orthorhombic CoFeB in Fmmm, No. 69 by r2SCAN => density ρ 7.89 g/cm3, signed distance to the hull of all other phases (positive above) 45 meV per atom, E_coh 5.39 eV per atom, Fermi-level density of states 0.51 per eV per atom
tetragonal SnTi12Hf3Ba16O48 in I4mm, No. 107 by HSE06 => net magnetization 0.0 μ_B/atom
CsSbTe2 in R-3m by r2SCAN+rVV10 => ionisation energy of a hydrogen-like donor 2.8 meV, effective donor Bohr radius a_D 72.6 Å, static dielectric constant for point-charge screening 38.0
Ca12RuV7O32 in P1 by PBE0 => formation energy per atom -2.8 eV per atom
monoclinic NiTaK2Se4 in C2/c, No. 15 by r2SCAN+rVV10 (remark: the magnetic order is undecided) => net magnetization 0.1 μ_B/atom
Ag7CuTa4Nb4O24 in I4mm by HSE06 => calculated band-gap energy (incl. SOC) 1.75 eV, density ρ 7.65 g/cm3, signed distance to the hull of all other phases (positive above) 75 meV per atom
orthorhombic Mn7Ba24SbO40 in Imm2, No. 44 by r2SCAN+U (remark: the magnetic order is undecided) => net magnetization 0.0 μ_B/atom
AlB2-type ZrB2 in P6/mmm, (10-11) surface by RPBE => H adsorption energy (RPBE) -0.96 eV
monoclinic InHg2AgSe4 in Cm, No. 8 by HSEsol => atomic volume 28 A^3/atom
orthorhombic CoZrSc2 in Cmcm, No. 63, (041) slab, no spin by r2SCAN => γ_surf 1.5 J/m^2
cubic Sc2CdTe4 in Fd-3m, No. 227 by r2SCAN+rVV10 => density ρ 5.33 g/cm3, signed distance to the hull of all other phases (positive above) 8 meV per atom, E_coh 3.97 eV per atom
orthorhombic Ga2Hf3Sb in Pbcm, No. 57 by r2SCAN => density ρ 11.58 g/cm3, signed distance to the hull of all other phases (positive above) -8 meV per atom, E_coh 5.21 eV per atom, Fermi-level density of states 0.46 per eV per atom